First-principles data

## CrFe2Si3 in Cmmm
r²SCAN results
remark: without LO-TO splitting
highest zone-center phonon: 446 cm⁻¹

## Ag2Ni in P-3m1
SOGGA11 results
formation energy: 0.15 eV per atom

## BaMgAg₂P₂O₈ in P3̄
HSE results
computed smallest direct gap: 5.030 eV

## Ti4Ir2Co4NiPtAl4 in I-42m, +1% uniaxial strain along [001]
CHGNet 0.3.0 (machine-learned potential) results
volume: 13.5 Å³ per atom